CrCoGa in I4mm, no. 107 | MACE-MPA-0 (machine-learned potential) | stiffness matrix element C44: 76.37 GPa | Γ-point frequency of the computational cell's topmost phonon branch: 236.8 cm-1 | Poisson's ratio (Voigt–Reuss–Hill average): 0.288 | v$_L$ (polycrystal): 4.989 km s⁻¹ | transverse acoustic velocity v$_T$ in polycrystalline form: 2.721 km s⁻¹ | Θ$_D$ (elastic): 395.8 K
CaF2-type PtAl$_2$ | DFT-r2SCAN | bulk modulus K: 143 GPa
ordered Sc$_2$ZnSe$_{0.5}$S$_{0.5}$ in C2/m, no. 12, superlattice with 2/2 periodicity | DFT-r2SCAN | mass per unit volume: 4.551 g/cm³ | average nearest-neighbor distance: 2.602 Å | cell length a: 21.09 Å | b lattice parameter: 3.751 Å | lattice parameter c: 7.778 Å | conventional unit-cell parameter β: 90.17 deg
ordered In$_{0.5}$Ga$_{0.5}$VO$_4$ in P$\bar{1}$, no. 2, superlattice with 2/2 periodicity | DFT-r2SCAN | conduction-band effective mass: 2.66 m_e
ZnSnAsP in I2$_1$2$_1$2$_1$, no. 24, superlattice with 1/1 periodicity | DFT-PBEsol | volume: 23.6 Å^3/atom
SrRhO in P4$_2$/mmc, no. 131 | SevenNet-l3i5 (machine-learned potential) (remark: doubtful: it relaxed to a cell whose proportions differ from the given one's by over 8%) | bulk modulus K: 76 GPa
Mn$_2$Ir$_5$Rh$_5$ in Pmma, no. 51, superlattice with 2/2 periodicity | DFT-PBEsol | mass per unit volume: 16.27 g/cm³ | average nearest-neighbor distance: 2.646 Å | cell length a: 11.31 Å | b lattice parameter: 3.784 Å | lattice parameter c: 7.561 Å | average distance d$_{avg}$ from Rh to the 12 nearest atoms: 2.677 Å
ordered CaPb$_2$Te$_{1.5}$Se$_{1.5}$ in Pmmn, no. 59, superlattice with 2/2 periodicity | SevenNet-0 (machine-learned potential) | bulk modulus K: 40 GPa
Cr3Si-type Mo$_3$Sn | DFT-HSE06 | calculated band gap: 0.00 eV
ordered In$_{0.75}$Ga$_{0.25}$Te$_{0.25}$Se$_{0.25}$S$_{0.5}$ in Pm, no. 6, superlattice with 1/1 periodicity | MS0 (remark: doubtful: it includes the strain energy of another functional's geometry) | formation energy from the elements: -0.42 eV per atom
ordered Sn$_{0.5}$Ge$_{0.5}$O$_2$ in Cmmm, no. 65, superlattice with 1/1 periodicity | DFT-HSE06 | bulk modulus K: 233 GPa
MgCu$_2$SnSe$_2$S$_2$ in P222, no. 16, superlattice with 2/2 periodicity | DFT-r2SCAN | formation energy from the elements: -0.67 eV per atom